Simulation summary

* CaPd$_2$Zn$_2$ (space group I4/mmm, #139), point defect B$_{\mathrm{i}}^{×}$, 30-atom host supercell: GGA-PBEsol average DOS within approximately ±0.4 eV of the Fermi level 0.365 states/eV per atom